Simulation summary

Calculations on AgAu3Cs2Rb2S2Se2 (space group P1) with PBEsol (remark: doubtful: it relaxed to a cell whose proportions differ from the given one's by over 8%) yield an atomic volume of 36.2 Å3/atom.